When AlTlF4 (I4/mcm, No. 140) is calculated with PW91, the calculated band gap is 4.23 eV.
When Al2GaAs3 (Cm, No. 8) (Cm chemical order, 39% hetero-pairs) is calculated with r2SCAN, the volume is 22.8 Å³/atom.